| formula | symmetry | case | method | remark | result |
|---|---|---|---|---|---|
| EtOH adsorbed on bare amorphous Al2O3 | - | coverage 0.90 per nm², reacted: split into C2H5O (on Al) and H (on O), 1 O-H bond opened | RPBE-D3//r2SCAN+rVV10 | not checked against measurements; one small patch, and a learned potential made the glass; other products may be lower | reactive adsorption energy from the gas (negative if exothermic) -1.93 eV |
| Ge4Se3S | P-1 | Sn on Se's site, an ordered alloy, on the 2i site with 3 Ge neighbours at a mean 2.57 Å | r2SCAN+rVV10 with HSE06 band edges | a charge may not be stable; a lower state may be missing | (0/−1) CTL above the VBM 0.75 eV; (0/−1) CTL below the CBM 0.71 eV; (−1/−2) CTL above the VBM 0.87 eV; (−1/−2) CTL below the CBM 0.59 eV |
| pristine molybdenum (110) substrate | - | surface Mo atom (bonded to 10 Mo, and to C of the adsorbate; level with the adsorbate-free surface's top heavy atom; one of 3 alike) beside intact adsorbed CoCp2, adsorbed at a surface density of 0.89 × 10¹⁴ per cm² | r2SCAN ΔSCF on r2SCAN+rVV10 geometries | its lab check passed, but had no case like this; partly dissociated, with a bond stretched by over 18% | Mo 3d5/2 binding energy (referenced to the Fermi level, calibrated to one measured line) 227.72 eV; E_B(Mo 3d5/2) − E_B(substrate Mo 3d5/2) -0.18 eV; initial-state contribution to the Mo 3d5/2 core-level shift relative to the substrate peak -0.10 eV; Mo 3d5/2 XPS shift due to final-state effects, measured from the substrate's own peak -0.08 eV |
| β-carborundum | - | defect pair of a B-on-C substitution and a B-on-C substitution (B_C–B_C), 3C polytype, charge -1, spin 1/2, about C2v symmetry, nucleus: C with 4 Si at 1.88 to 1.89 Å, 6.19 Å from the atom with the most spin, mean of 2 alike | HSE06 | - | principal ¹³C hyperfine coupling constant of smallest magnitude 0.81 MHz; intermediate-magnitude principal value of the ¹³C hyperfine tensor 0.87 MHz; principal ¹³C hyperfine coupling constant of largest magnitude 4.55 MHz; core-polarization contribution to the ¹³C isotropic hyperfine coupling constant -1.34 MHz |